First-principles data

With transition-state theory on RPBE//r²SCAN+rVV10, we obtain for the reaction GeH4(g) → GeH3* + H* (dissociative adsorption) at facing atoms of two dimer rows (bare Si and bare Si) on 2×1-reconstructed clean Si(001) (cell cross-section 2.36 nm² parallel to the surface) (remark: r2SCAN+rVV10 missed its lab check on barriers; a state with two lone dangling bonds may have a lower, spin-polarized form) a log₁₀ of the rate of crossing the barrier from the gas, per free site, in s⁻¹, at p = 1 Torr and T = 600 °C of 0.7, a log₁₀ of the rate of crossing the barrier from the gas, per free site, in s⁻¹, at p = 1 Torr and T = 800 °C of 1.1 and a log₁₀ of the rate of crossing the barrier from the gas, per free site, in s⁻¹, at p = 1 Torr and T = 1000 °C of 1.4. With DFT-r2SCAN, we obtain for wurtzite ZnO with substitutional Li on 8.33% of cations, charge-compensated by O vacancies on 4.17% of the O sublattice (cell and ions relaxed to zero stress, single Zn44Li4O46 SQS cell) (remark: the same calculation in r2SCAN+rVV10 missed its lab check) an electronic dielectric constant in the basal plane of 4.14 and an electronic contribution-only relative permittivity ε∞,33, 3 ∥ c of 4.30. Calculations on an O vacancy (charge +1; the missing O was bonded to 1 Ga and 2 Zn; nearest metals Ga at 1.9 Å, Zn at 2.1 Å, Zn at 2.5 Å, Zn at 3.2 Å and Ga at 3.3 Å) in In-Ga-Zn oxide (amorphous, 1:1:2 metal atomic ratio) with HSE06 on r²SCAN geometries (remark: not checked against measurements; a learned potential made the glass; this form is never the stable one in HSE06) yield a second-moment width √M2 of the full In, Ga and H ESR hyperfine envelope of 77.5 mT, an overall ESR hyperfine broadening from In, Ga and H nuclei (standard deviation σ, single dominant nucleus excluded) of 8.1 mT and a spin-density participation ratio normalised to a cell of about 160 atoms of 0.031. Calculations on As-site Sb at the (111) ISF in As1 In1 in F-43m, #216 (charge q = 0, vs. the same site in the bulk crystal) with PBEsol on rescaled r²SCAN geometries (VASP) (remark: not checked against measurements) yield an E_site (hexagonal stacking, 0.4 Å from the fault midplane toward the anion face) of -0.007 eV and an E_site at d = 3.1 Å from the fault center (cation-face side, hexagonal layer) of -0.004 eV. With DFT-r2SCAN, we obtain for a freestanding nanowire (growth direction [100], diameter 1.47 nm) of Al1 Ru1 in Pm-3m, #221 (Al19Ru19 per period, 38 atoms in total) (remark: magnetic here, unlike the bulk, perhaps spuriously) an average relaxation-induced bond strain with respect to the ideal as-cut geometry of -1.0 % and a maximum wire width measured from nucleus to nucleus of 13.8 Å. With LAK on r²SCAN geometries, we obtain for an H atom (of a hydroxyl; nearest O at 0.974 and 2.06 Å; its O has Zn at 2.01 Å (which has 4 O), Zn at 2.02 Å (4 O), Zn at 2.17 Å (4 O)) at an O vacancy holding two H (charge +2; as one H on metal and a hydroxyl; the missing O was bonded to 1 Ga and 2 Zn; nearest metals Ga at 1.8 Å, Zn at 1.9 Å, Zn at 2.9 Å, Ga at 3.3 Å and Zn at 3.4 Å) in In-Ga-Zn oxide (amorphous, 1:1:4 metal atomic ratio) (remark: such values missed their lab check, which had only other elements; a learned potential made the glass) a ²H C_Q of 0.273 MHz and an EFG tensor asymmetry of 0.02. Calculations on gaseous OsO3F2⁺ (doublet, cation of: difluorotrioxoosmium) with ωB97X-D3(BJ) yield a length of the shortest bond between central Os and ligand O of 1.638 Å, a longest Os–O distance from the central atom to a ligand of 1.810 Å, a length of the shortest bond between central Os and ligand F of 1.815 Å, a longest Os–F distance from the central atom to a ligand of 1.833 Å, an angle between two Os–F bonds of 82 degrees and a F-Os-O bond angle (min.) of 80 degrees. With DFT-HSE06, we obtain for isolated germanium adatom on an unsupported 2H-MoS2 monolayer (remark: not checked against measurements) a formation energy when neutral (from diamond-structure Ge) of 2.79 eV. With r²SCAN + one-dimensional multiphonon theory with HSE06 coupling, we obtain for Co substituting for Hf (Co_Hf) in ordered Hf0.5Zr0.5O2 in Pc, #7 (total spin moment of 4 μB in the -1 charge state and 3 μB in the -2 charge state) (remark: a real capture probably passes through an excited state; the host also self-traps holes; from an extrapolated curve; other routes probably dominate; depends on where the coupling is taken; such values missed their lab check badly, and real capture can be far faster) a direct multiphonon-emission cross section for valence-band hole capture at 300 K, q = -2 of 7.1e-15 cm². With optB88-vdW//r²SCAN+rVV10, we obtain for the reaction O-[C5H13O2Si]* + MoO2Cl2 → O-MoO2Cl* + [C5H13O2Si]Cl at a full inhibitor layer of trimethoxy(propyl)silane (bound by Si(nPr)(OMe)3 + H* → SiC5H13O2* + CH4O; 1.8 per nm²) on TiN(111) terminated by a full O overlayer where the next N plane would sit, with one H per three O (cell footprint 1.62 nm²) (remark: not checked against measurements; a surface atom is drawn up, over an unknown barrier; from a constrained structure, not a true saddle; other bonds change too) a ΔE‡ relative to the separated reactants of 0.19 eV. With HSE06 on r²SCAN geometries, we obtain for an In atom (bonded to 5 O; 3.92 Å from the defect) at an O vacancy holding one H (charge +1; as H on metal; the missing O was bonded to 1 In and 3 Ga; nearest metals Ga at 1.8 Å, In at 2.0 Å, Ga at 2.5 Å, Ga at 2.7 Å and Ga at 3.0 Å) in amorphous In-Ga oxide (In:Ga = 1:1) (remark: such values missed their lab check, which had only other elements; a learned potential made the glass) a ¹¹⁵In quadrupole coupling C_Q (eQV_zz/h) of 331 MHz. Calculations on Ru_5 cluster on 1L-MoSe2 (most stable configuration found, no reaction with the surface) with r²SCAN+rVV10 (remark: this method missed its lab check; rests on an intact structure that is metastable against reacting with the surface) yield a fragmentation energy into adsorbed clusters of 3 and 2 atoms of 3.63 eV. Calculations on SiGe (F-43m) with In on 0.926% of the Ge sites (2.2×10²⁰ cm⁻³) (ordered alloy, periodic array of neutral dopants, at the undoped r2SCAN lattice, no spin-orbit coupling) with LAK on r²SCAN geometries (remark: the same calculation in HSE06 missed its lab check) yield a calculated Eg(doped) − Eg(undoped), taken between host-like band edges of -0.053 eV. Calculations on the sodium–hafnium neutral-atom pair in isolation (lowest-energy state found, zero impact parameter, as a function of c.m. collision energy) with scalar-relativistic PBE0 (remark: not checked against measurements) yield a classical turning point at 300 eV of 0.734 Å, a classical turning point at 1000 eV of 0.522 Å and a classical turning point at 3000 eV of 0.3586 Å. Calculations on Au substituting for Hf (Au_Hf) in monoclinic HfO2 in P21/c, #14 (total spin moment of 1 μB in the 0 charge state and 0 μB in the -1 charge state) with DFT-r2SCAN (remark: one charge is never the lowest (negative U); such energies were too low in their lab check) yield a vertical luminescence energy for conduction-band electron capture, initial defect charge 0 of 2.88 eV. With PBE0-D3(BJ)//ωB97X-D3(BJ), we obtain for the gas-phase dissociative electron attachment e⁻ + GeHMe2Cl → GeHMe2 + Cl⁻ (remark: not checked against measurements) a reaction threshold energy from thermochemistry at 0 K of 0.82 eV. Calculations on Ni1 Si1 in Pnma, #62 (MnP-type cell with c > a > b, [010] shear loading on (100), otherwise stress-free) with RPBE (remark: the structure may change to another form before the highest stress; not well converged with the k-mesh, so an early peak may not be real) yield a τ_true at shear strain γ = 19.2% of 11.5 GPa and a τ_true at shear strain γ = 21% of 11.0 GPa. With DFT-r2SCAN, we obtain for interstitial C diffusion in W in Im-3m, #229 (remark: this method missed its lab check on diffusivities) a migration energy for three-dimensional diffusion excluding zero-point energy of 1.62 eV and a ZPE-corrected migration barrier for 3D diffusion of 1.58 eV. With B3LYP-D4/C-PCM with no outer waters, we obtain for aqueous [Ti(HPO4)(OH)3(H2O)2]⁻ (distorted octahedral, singlet, ligand bound by 1 phosphoryl O, protonated at phosphoryl O; ligand, in any protonation state: phosphate) an internuclear distance between the most positively charged H and the O bonded to it of 0.972 Å, a zero-point energy correction of 303.9 kJ mol⁻¹ and a co-ordination number of the titanium centre of 6. Calculations on Cu_Zn at the (10-10) IDB* inversion domain boundary in O1 Zn1 in P63mc, #186 (q = -1) with DFT-r2SCAN (remark: the charge may not stay on the guest) yield a net atomic charge of Cu from Bader analysis, site nearest the fault plane of 0.68 e, a nearest-neighbor distance of Cu on the site nearest the fault plane of 1.874 Å, a Bader charge on Cu in the bulk-like region far from the fault of 0.87 e and a shortest bond length of Cu in the bulk-like region away from the fault of 1.993 Å. With scalar-relativistic MP2, we obtain for an isolated pair of neutral S and Ar atoms (lowest electronic state found, relative to the separate atoms) (remark: not checked against measurements; less sure, as one determinant describes the pair poorly) a pair potential V(r) at r = 0.15 Å of 10227.1 eV, a pair potential V(r) at r = 0.2 Å of 5875.2 eV and a pair potential V(r) at r = 0.25 Å of 3717.2 eV. Calculations on the reaction Ir(CH3C(O)CC(CH3)O)(C2H4)2* → Ir(C2H4)2* + CH3C(O)CC(CH3)O* on Ir(211) with rev-vdW-DF2 yield a transition-state Ir–O bond length for the bond being broken of 2.72 Å, an absolute value of the transition-state imaginary frequency, frozen slab of 135 1/cm, a net atomic Bader charges summed over the adsorbate in the transition state of -0.66 e and a ZPVE correction to the forward barrier height of -0.04 eV. With r²SCAN+rVV10, we obtain for the reaction H2Se(g) → SeH* + H* (dissociative adsorption) at the two atoms of one dimer (bare Ge and bare Ge) on Ge(001)-(2×1):H surface, apart from the reacting sites (cell cross-section 2.56 nm² parallel to the surface) (remark: this method missed its lab check on barriers) a transition-state energy relative to the adsorbed state of 0.09 eV, a ΔETS with reactants at infinite separation as reference of -0.64 eV and a reverse reaction barrier of 1.45 eV. Calculations on the gas-phase ion-pair formation e⁻ + Si(nBu)F2 → Si(nBu)F⁺ + F⁻ + e⁻ with ωB97M-V//ωB97X-D3(BJ) (remark: not checked against measurements) yield a reaction threshold energy from thermochemistry at 0 K of 9.75 eV. With harmonic free energies on optB88-vdW//rev-vdW-DF2, we obtain for the CO(ads) layer on MoSi2(110) (tetragonal phase, Mo/Si-term.) (1.25 nm² of surface per periodic cell) (remark: not checked against measurements; rough, and ignores reactions) a steady coverage at thermodynamic equilibrium under 10 Pa CO at 200 °C of 5.6 per nm², a steady coverage at thermodynamic equilibrium under 10 Pa CO at 300 °C of 5.6 per nm² and a steady coverage at thermodynamic equilibrium under 10 Pa CO at 400 °C of 5.6 per nm². Calculations on the gas-phase dissociative electron attachment e⁻ + WOCl4(NHMe2) → WCl4(NHMe2) + O⁻ with PBE0-D3(BJ)//ωB97X-D3(BJ) (remark: not checked against measurements) yield a reaction threshold energy from thermochemistry at 0 K of 4.22 eV. With B2GP-PLYP-D3(BJ)//ωB97X-D3(BJ), we obtain for the gas-phase ion-pair formation e⁻ + GaMe2(OMe) → GaMe2⁺ + OCH3⁻ + e⁻ (remark: not checked against measurements) a reaction threshold energy from thermochemistry at 0 K of 8.50 eV. Calculations on atomic hydrogen on Mo(110) (weakest-bound of 6 H_ads per cell (10.7 nm⁻²), lowest-energy site, the rest coadsorbed) with rev-vdW-DF2 yield a signed vertical distance of H above the clean slab's top atoms of 1.15 Å, a H–Mo nearest-neighbour distance of 1.92 Å, a d(H–H) to the nearest other atom of the adlayer of 2.73 Å and a partial charge on H from Bader analysis of -0.42 e. With r²SCAN+rVV10//rev-vdW-DF2, we obtain for NH2* → NH* + H* on Al/Co-terminated CoAl(110) (remark: not checked against measurements; the slab's lower magnetic state isn't used) a ΔE of reaction with adsorbates at infinite separation of -0.66 eV. With PBE0-D3(BJ)/SMD//B3LYP-D4, we obtain for HF2⁻-mediated Si–N bond scission in the SiCN model cluster Si(NH2)3-NHSi(CH3)3 in water (3 added explicit waters, c(etchant) = 1 mol/L, along the associative path) (remark: this method missed its lab check; probably overstates the barrier, as another protonated group would leave first; ωB97M-V's Si-N barriers are far below those from measured etch rates) an effective activation Gibbs energy at 25 °C (maximum rise above the lowest preceding minimum, reactants included) of 41.4 kJ mol⁻¹ and a lg(k/s⁻¹) per bond from Eyring theory at 25 °C and c(etchant) = 1 mol/L of 5.5. With r²SCAN+rVV10, we obtain for the band of the bend of OH bonded to Si (mixed with the motion of the slab's own bonds; Si-O stretch of OH bonded to Si; the higher in wavenumber of 2 such; 5 modes per cell) at the reacting site before the step O-H* + Si(nPr)(OMe)3 → O-Si(nPr)(OMe)2* + MeOH on α-cristobalite SiO2(101) with a single-silanol density of 4.9 nm⁻² (cell covering 1.6 square nanometres) (remark: such values missed their lab check in r2SCAN+rVV10) an intensity-weighted centroid of the harmonic frequencies of 962 1/cm. With DFT-r2SCAN, we obtain for the V_C–O complex in C1 W1 in P-6m2, #187 (O with 6 W and 8 C neighbors) an energy quantum of the softest of the three localised oxygen vibrations with the host held fixed of 52 meV, an intermediate ħω of the three localized O modes in a rigid host lattice of 58 meV and a highest of the three localised-mode energies of oxygen (frozen host) of 58 meV.